Computed values

Compound; System; Method; Remark; Stable charge state throughout the Si band gap [e]
near-interface N_Si–H complex in SiO2/Si(001) model 3; z = 7.3 Å into Si, with z = 0 at interface 1; TASK; "one site in one model; shallow levels aren't counted; the passivant doesn't stay bonded at the defect"; 0.00